Formula & Space group & System & Functional & Remark & Result & experimental value \\
\hline
TaWS4 & P-6m2 & +1.5% biaxial strain in the (0001) plane & PBE+D3(BJ) & - & mean density of states in a window of roughly ±0.2 eV centred on E$_{F}$ 0.394 states/eV per atom; strain energy per atom 6.755 meV atom⁻¹; average in-plane stress (tensile positive) 4.050 GPa & - \\
rutile RuO$_{2}$ & - & - & r2SCAN & - & mean density of states in a window of roughly ±0.2 eV centred on E$_{F}$ 0.485 states/eV per atom; G$_{H}$ 105.6 GPa; E$_{Hill}$ 282.1 GPa; elastic tensor component C$_{11}$ 325.3 GPa; elastic tensor component C$_{12}$ 271.4 GPa; elastic tensor component C$_{13}$ 209.1 GPa & - \\
VNbC$_{2}$ (vanadium niobium carbide) & P-6m2 & -3% biaxial strain in the (0001) plane & LDA & - & mean density of states in a window of roughly ±0.2 eV centred on E$_{F}$ 0.583 states/eV per atom; average electron speed at the Fermi level 3.506 10⁵ m/s & - \\
SiSn & Pmma & - & rVV10 & doubtful & mean density of states in a window of roughly ±0.2 eV centred on E$_{F}$ 0.070 states/eV per atom & - \\
RbI$_{3}$ (rubidium iodide) & I4/mmm & - & PBE & doubtful: it relaxed to a cell whose proportions differ from the given one's by over 8% & mean density of states in a window of roughly ±0.2 eV centred on E$_{F}$ 1.006 states/eV per atom; average electron speed at the Fermi level 3.818 10⁵ m/s; elastic tensor component C$_{11}$ 26.63 GPa; elastic tensor component C$_{12}$ 21.70 GPa; elastic tensor component C$_{13}$ 2.10 GPa; elastic tensor component C$_{33}$ 0.97 GPa & - \\
Al-Ag compound AlAg & C2/m & -1% biaxial strain in the (100) plane & PBEsol & - & mean density of states in a window of roughly ±0.2 eV centred on E$_{F}$ 0.359 states/eV per atom; average electron speed at the Fermi level 9.373 10⁵ m/s & - \\
TiNb2Mo5 & Cm & -0.8% biaxial strain in the (001) plane & r2SCAN & - & mean density of states in a window of roughly ±0.2 eV centred on E$_{F}$ 0.643 states/eV per atom; strain energy per atom 2.678 meV atom⁻¹; average in-plane stress (tensile positive) -3.034 GPa & - \\
HfZrN$_{2}$ (hafnium zirconium nitride) & P-6m2 & - & PBEsol & - & mean density of states in a window of roughly ±0.2 eV centred on E$_{F}$ 0.258 states/eV per atom; average electron speed at the Fermi level 4.799 10⁵ m/s & - \\
Ni$_{6}$GeSi & P4/mmm & +2% biaxial strain in the (001) plane, other dimensions held & LDA & doubtful: the average over energy may be far from the value at the Fermi level itself, and can even change the other way & mean density of states in a window of roughly ±0.2 eV centred on E$_{F}$ 0.482 states/eV per atom & - \\
SmMn$_{2}$Si$_{2}$ (samarium manganese silicide) & I4/mmm & -2% biaxial strain in the (001) plane & PBEsol & - & mean density of states in a window of roughly ±0.2 eV centred on E$_{F}$ 1.980 states/eV per atom; spin polarisation of the electronic states near the Fermi level 69.55 %; largest local spin magnetic moment μ$_{spin}$ 5.344 μB; strain energy per atom 6.274 meV atom⁻¹; average in-plane stress (tensile positive) -3.592 GPa & - \\
Ag-Cd-Tl compound Ag$_{2}$CdTl & Pmm2 & - & r2SCAN & - & mean density of states in a window of roughly ±0.2 eV centred on E$_{F}$ 0.291 states/eV per atom; average electron speed at the Fermi level 10.51 10⁵ m/s & - \\
Al-V compound AlV & P-6m2 & +1.5% biaxial strain in the (0001) plane & PBE & - & mean density of states in a window of roughly ±0.2 eV centred on E$_{F}$ 0.716 states/eV per atom; strain energy per atom 6.464 meV atom⁻¹; average in-plane stress (tensile positive) 4.561 GPa & - \\
Ga$_{3}$PBiSb & P3m1 & - & PBEsol & - & mean density of states in a window of roughly ±0.2 eV centred on E$_{F}$ 0.098 states/eV per atom & - \\
AlGeSiO$_{6}$ & P2 & on the lattice of GaGeSiO6 & LAK & - & mean density of states in a window of roughly ±0.2 eV centred on E$_{F}$ 0.749 states/eV per atom & - \\
WPtS$_{4}$ (tungsten platinum sulfide) & P-6m2 & +2% biaxial strain in the (0001) plane & GFN1-xTB (tight binding) & - & mean density of states in a window of roughly ±0.2 eV centred on E$_{F}$ 0.598 states/eV per atom; strain energy per atom 3.392 meV atom⁻¹; average in-plane stress (tensile positive) 1.922 GPa & - \\
ZrHfSiGe & Pmm2 & - & PW91 & - & mean density of states in a window of roughly ±0.2 eV centred on E$_{F}$ 0.388 states/eV per atom & - \\
EuGe2-type CaSi$_{2}$ & - & -2.25% biaxial strain in the (11-20) plane, other dimensions held & PBEsol & - & mean density of states in a window of roughly ±0.2 eV centred on E$_{F}$ 0.203 states/eV per atom; average electron speed at the Fermi level 6.538 10⁵ m/s; average in-plane stress (tensile positive) -3.602 GPa & - \\
HfZr$_{4}$N$_{5}$ (hafnium zirconium nitride) & R-3m & +1% biaxial strain in the (0001) plane & LDA & - & mean density of states in a window of roughly ±0.2 eV centred on E$_{F}$ 0.342 states/eV per atom & - \\
Rh & - & - & PBEsol & - & mean density of states in a window of roughly ±0.2 eV centred on E$_{F}$ 1.276 states/eV per atom; average electron speed at the Fermi level 6.227 10⁵ m/s; G$_{H}$ 176.9 GPa; E$_{Hill}$ 443.2 GPa; elastic tensor component C$_{11}$ 476.1 GPa; elastic tensor component C$_{12}$ 210.4 GPa & shear modulus 153 GPa, Young's modulus 372 GPa (fcc), C11 413 GPa (single crystal), C12 194 GPa (single crystal) \\
V$_{3}$B$_{2}$ (vanadium boride) & P4/mbm & +3% shear strain between [001] and [100] & PBEsol & - & mean density of states in a window of roughly ±0.2 eV centred on E$_{F}$ 0.365 states/eV per atom; strain energy per atom 6.034 meV atom⁻¹; σ$_{shear}$ 6.709 GPa & - \\
ZrWS4 & P-6m2 & -2% biaxial strain in the (0001) plane & PBEsol & doubtful: the average over energy may be far from the value at the Fermi level itself, and can even change the other way & mean density of states in a window of roughly ±0.2 eV centred on E$_{F}$ 0.160 states/eV per atom & - \\
NiGeC & F-43m & on the lattice of NiSiC & PBE & - & mean density of states in a window of roughly ±0.2 eV centred on E$_{F}$ 0.346 states/eV per atom; average electron speed at the Fermi level 5.343 10⁵ m/s; largest local spin magnetic moment μ$_{spin}$ 0.000 μB & - \\
HfTa$_{4}$C$_{5}$ (hafnium tantalum carbide) & C2/m & - & LAK & - & mean density of states in a window of roughly ±0.2 eV centred on E$_{F}$ 0.252 states/eV per atom & - \\
ScAgC$_{2}$ (scandium silver carbide) & P4/nmm & at 6 GPa & PBE & - & mean density of states in a window of roughly ±0.2 eV centred on E$_{F}$ 0.197 states/eV per atom & - \\